Calculated properties

1. LaRuIn (P-62m), (10-10) slab, 6.4 Å film: r2SCAN work function 2.8 eV